{"formula": "fluorine-covered α-cristobalite SiO2(101) at 4.9 F atoms/nm²", "case": "etch step (*O)3SiF + H(g) → (*O)2SiHF + *O• (H• breaking the Si-O back bond, from the Si side), 1.63 nm² surface cell", "xc": "r²SCAN+rVV10", "energy of the highest occupied state of the initial slab, referenced to vacuum [eV]": -9.39, "pre-reaction lowest unoccupied energy level of the slab with respect to vacuum [eV]": -2.33, "Δμ⊥ per cell (initial surface → adsorbed products, outward positive) [e Å]": 0.09}
{"formula": "H-terminated Si(100)-(2×1) (one H per dimer atom)", "case": "etch step (*Si)2(*SiH)Si(OH) + H2O(g) + NH3(g) → (*Si)(*SiH)Si(OH)2 + *SiH + NH3(g) (H2O breaking the Si-Si back bond, with NH3 as the proton's relay), 1.18 nm² surface cell", "xc": "r²SCAN+rVV10", "remark": "its k-points omit Γ, so the gap may be too wide", "energy of the highest occupied state of the initial slab, referenced to vacuum [eV]": -5.13, "pre-reaction lowest unoccupied energy level of the slab with respect to vacuum [eV]": -3.48, "highest occupied orbital energy ε_HOMO of the slab relative to E_vac (post-step, any volatile product removed) [eV]": -5.22, "E_LUMO − E_vac of the slab (after the step, any gaseous product desorbed) [eV]": -3.46}
{"formula": "a-Si3N4 with coverages of 4.3 nm⁻² for F and 4.3 nm⁻² for NH", "case": "etch step (*N)2SiF2 + COF2(g) → (*N)SiF3 + *N(COF) (COF2 breaking the Si-N back bond; once the site has reacted with 1 HF), site: Si, initial bonds: F 1.58 Å, F 1.58 Å, N 1.72 Å, N 1.74 Å, bond broken: 1.72 Å, cell area: 1.16 nm²", "xc": "r²SCAN+rVV10", "remark": "one patch of a glass that a learned potential made; one site of one small amorphous model; the surface is metastable, as it has a lower form", "energy of the highest occupied state of the initial slab, referenced to vacuum [eV]": -6.28, "pre-reaction lowest unoccupied energy level of the slab with respect to vacuum [eV]": -2.10}
{"formula": "Cl-terminated Ge(100)-(2×1) (one Cl per dimer atom)", "case": "etch step (*Ge)2(*GeCl)GeCl + Br2(g) → (*Ge)2GeBrCl + *GeBrCl (Br2 breaking the Ge-Ge dimer bond), 1.28 nm² surface cell", "xc": "r²SCAN+rVV10", "remark": "its k-points omit Γ, so the gap may be too wide", "energy of the highest occupied state of the initial slab, referenced to vacuum [eV]": -6.41, "pre-reaction lowest unoccupied energy level of the slab with respect to vacuum [eV]": -5.10}
{"formula": "hydroxylated monoclinic HfO2 (001) surface with 7.6 bridging OH/nm², after uptake of 7.6 HF/nm²", "case": "1.05 nm² surface cell", "xc": "HSE06//r²SCAN+rVV10", "remark": "a rebuilt layer, which a real surface needn't reach", "slab VBM vs. vacuum [eV]": -7.54, "conduction band minimum of the slab relative to vacuum [eV]": -1.64}